{"compound": "rhombohedral In3Ga2Al2P7", "space_group": "R3m", "system": "V_Ga (q = 0) center (site 1 of 2), calculated in a cell of 42 atoms", "method": "r²SCAN", "remark": "doubtful: the moment doesn't fit the electron count, so bands are partly filled on this k-mesh", "total spin magnetic moment of the cell [μB]": 0.556, "max. atomic spin moment m_s [μB]": 0.054}
{"compound": "tetragonal Y6ZnGeN8", "space_group": "P-42m", "system": "Si_Ge center, 1/4 substitution", "method": "r²SCAN", "substitution energy [eV]": -1.96}
{"compound": "tetragonal NbMo4", "space_group": "I4/m", "system": "(100) face, 10.6 Å slab", "method": "DFT-LDA", "remark": "doubtful: it includes the strain energy of another functional's geometry", "specific surface energy [J/m²]": 3.46}
{"compound": "YCuSe2", "space_group": "P21/c", "system": "La substituting for Y, 1 in 8", "method": "r²SCAN", "substitution energy [eV]": -0.39}